Task: estimate the PBEsol result for ordered Mg0.5Zn0.5O (space group #160) (+1.2% equibiaxial strain in (10-10)).
Answer: strain energy 1.635 meV per atom and ⟨σ_∥⟩ (tension positive) 2.209 GPa